Computed values

* Ta4InS8 [P6_3/mmc]: DFT-r2SCAN d_NN(Ta–S) 2.45 Å, d_NN(In–S) 3.13 Å
* Co5Mn3 [Cmmm]: DFT-r2SCAN Co–Co nearest-neighbor distance 2.44 Å, d_NN(Mn–Co) 2.47 Å
* Cr2ScYB8 [P2/m]: DFT-r2SCAN B–B nearest-neighbor distance 1.70 Å, d_NN(Cr–B) 2.24 Å, d_NN(Sc–B) 2.55 Å, d_NN(Y–B) 2.59 Å
* Pd6AlGe [P4/mmm]: DFT-r2SCAN d_NN(Pd–Al) 2.74 Å, d_NN(Pd–Ge) 2.74 Å, Pd–Pd nearest-neighbor distance 2.74 Å
* Al5AuIrLa [Imm2]: DFT-r2SCAN d_NN(Ir–Al) 2.37 Å, d_NN(Au–Al) 2.46 Å, d_NN(La–Au) 3.29 Å
* Sr2Mn(BO3)2 [C2/m]: r2SCAN+U d_NN(B–O) 1.37 Å, d_NN(Mn–O) 2.16 Å, d_NN(Sr–O) 2.59 Å
* PtTeS [C2/m]: r2SCAN+rVV10 d_NN(Pt–S) 2.43 Å, d_NN(Pt–Te) 2.64 Å
* GaLaSrS4 [P2_1/m]: r2SCAN+rVV10 d_NN(Ga–S) 2.24 Å, d_NN(La–S) 2.89 Å, d_NN(Sr–S) 2.95 Å
* Hf4AlN2 [Cmcm]: DFT-r2SCAN d_NN(Hf–N) 2.23 Å, d_NN(Hf–Al) 2.69 Å
* Au2PdSr2 [C2/m]: DFT-r2SCAN d_NN(Pd–Au) 2.69 Å, d_NN(Sr–Pd) 3.17 Å
* CuHgPuO5 [C2/c]: r2SCAN+U d_NN(Pu–O) 1.86 Å, d_NN(Cu–O) 1.90 Å, d_NN(Hg–O) 2.01 Å
* TiNaCsBr6 [P312]: r2SCAN+rVV10 d_NN(Ti–Br) 2.52 Å, d_NN(Na–Br) 2.89 Å, d_NN(Cs–Br) 3.56 Å